Computed values

DFT-PBEsol gives the band of the wag of NH2 bonded to Hf and Si (the higher in wavenumber of 2 such; one mode per cell) at the reacting site after the step N-H* + HfCl4 → N-HfCl3* + HCl on NH2-functionalized (101) face of α-cristobalite SiO2 (4.9 groups/nm²) (1.6 nm² surface cell) (remark: not checked against measurements; one of several forms of this termination; the product may have lower forms) an out-of-plane IR intensity per cell of 69 km/mol.